First-principles data

The etch step *RuCl2 + *Cl → RuCl3(g) (the Ru is an adatom, and takes Cl from the terrace) on Ru(0001) with 6.0×10¹⁴ Cl/cm² on its terrace (surface area of 1.01 nm² per cell) was studied in r2SCAN+rVV10 (remark: the open-shell product is less sure), where its zero-point correction to the reaction energy (to the separated products) equals -0.04 eV.
Within DFT (r2SCAN), Ti solute atom at the Σ3 (112) symmetric tilt grain boundary about [1-10] in fcc Cu (A = 0.63 nm² per solute) (remark: this method missed its lab check) is found to have a segregation energy from a substitutional site in bulk Cu (negative if bound) (most stable site) of -0.21 eV.
Within ωB97M-V without VV10//ωB97X-D3(BJ), gaseous SiF2(NCO) (name: difluoro(isocyanato)silicon) is found to have a dipole moment of 1.02 D.
Within HSE06 on r2SCAN geometries, an O atom (bonded to 2 Ga and 1 Zn; 3.89 Å from the defect) at an O vacancy holding one H (charge -1; as H on metal; the missing O was bonded to 3 Ga; nearest metals Ga at 1.4 Å, Ga at 1.6 Å, Ga at 2.2 Å, Ga at 3.4 Å and Zn at 3.4 Å) in gallium zinc oxide (amorphous, 2 Ga per 1 Zn) (remark: such values missed their lab check; a learned potential made the glass; metals trap two of the electrons, and in HSE06 such forms are almost never as stable as charge +1) is found to have a quadrupole coupling C_Q of ¹⁷O of 6.22 MHz.